[r2SCAN with spin–orbit coupling] CaAl2Br8 in C2/m: spin splitting of the valence band = 0.00 meV, valence-band spin-splitting constant = 0.00 eV Å, conduction-electron spin splitting = 0.00 meV, conduction-band spin-splitting constant α = 0.00 eV Å
[r2SCAN with spin–orbit coupling] TlPaTeO6 in P-31c: spin splitting of the valence band = 0.00 meV, valence-band spin-splitting constant = 0.00 eV Å, conduction-electron spin splitting = 0.00 meV, conduction-band spin-splitting constant α = 0.00 eV Å
[r2SCAN with spin–orbit coupling] La3SbO3 in C2/m: spin splitting of the valence band = 0.00 meV, valence-band spin-splitting constant = 0.00 eV Å, conduction-electron spin splitting = 0.00 meV, conduction-band spin-splitting constant α = 0.00 eV Å
[r2SCAN with spin–orbit coupling] BaTiO3 in P6_3/mmc: spin splitting of the valence band = 0.00 meV, valence-band spin-splitting constant = 0.00 eV Å, conduction-electron spin splitting = 0.00 meV, conduction-band spin-splitting constant α = 0.00 eV Å
[r2SCAN with spin–orbit coupling] TlBH4 in F-43m: spin splitting of the valence band = 0.00 meV, valence-band spin-splitting constant = 0.06 eV Å, conduction-electron spin splitting = 350 meV, conduction-band spin-splitting constant α = 1.4 eV Å
[r2SCAN with spin–orbit coupling] RbKAgSb in P2_1/m: spin splitting of the valence band = 0.00 meV, valence-band spin-splitting constant = 0.00 eV Å, conduction-electron spin splitting = 0.00 meV, conduction-band spin-splitting constant α = 0.00 eV Å
[r2SCAN with spin–orbit coupling] Ba2Ti7O16 in R-3: spin splitting of the valence band = 0.00 meV, valence-band spin-splitting constant = 0.00 eV Å, conduction-electron spin splitting = 0.00 meV, conduction-band spin-splitting constant α = 0.00 eV Å
[r2SCAN with spin–orbit coupling] Na6PoO6 in R-3: spin splitting of the valence band = 0.00 meV, valence-band spin-splitting constant = 0.00 eV Å, conduction-electron spin splitting = 0.00 meV, conduction-band spin-splitting constant α = 0.00 eV Å
[r2SCAN with spin–orbit coupling] SbPS4 in P-1: spin splitting of the valence band = 0.00 meV, valence-band spin-splitting constant = 0.00 eV Å, conduction-electron spin splitting = 0.00 meV, conduction-band spin-splitting constant α = 0.00 eV Å
[r2SCAN with spin–orbit coupling] Al7BN8 in Cm: spin splitting of the valence band = 0.00 meV, conduction-electron spin splitting = 0.00 meV
[r2SCAN with spin–orbit coupling] NaLi(NO3)2 in C2/c: spin splitting of the valence band = 0.00 meV, valence-band spin-splitting constant = 0.00 eV Å, conduction-electron spin splitting = 0.00 meV, conduction-band spin-splitting constant α = 0.00 eV Å
[r2SCAN with spin–orbit coupling] HfGeS4 in Cmc2_1: spin splitting of the valence band = 0.00 meV, conduction-electron spin splitting = 2 meV
[r2SCAN with spin–orbit coupling] CuGaTe4Cl4 in P2_1/c: spin splitting of the valence band = 0.00 meV, valence-band spin-splitting constant = 0.00 eV Å, conduction-electron spin splitting = 0.00 meV, conduction-band spin-splitting constant α = 0.00 eV Å
[r2SCAN with spin–orbit coupling] KHBr in C2/m: spin splitting of the valence band = 0.00 meV, valence-band spin-splitting constant = 0.00 eV Å, conduction-electron spin splitting = 0.00 meV, conduction-band spin-splitting constant α = 0.00 eV Å
[r2SCAN with spin–orbit coupling] C20H28N6O6 in P-1: spin splitting of the valence band = 0.00 meV, valence-band spin-splitting constant = 0.00 eV Å, conduction-electron spin splitting = 0.00 meV, conduction-band spin-splitting constant α = 0.00 eV Å
[r2SCAN with spin–orbit coupling] Cs5AuBi2 in R-3m: spin splitting of the valence band = 0.00 meV, valence-band spin-splitting constant = 0.00 eV Å, conduction-electron spin splitting = 0.00 meV, conduction-band spin-splitting constant α = 0.00 eV Å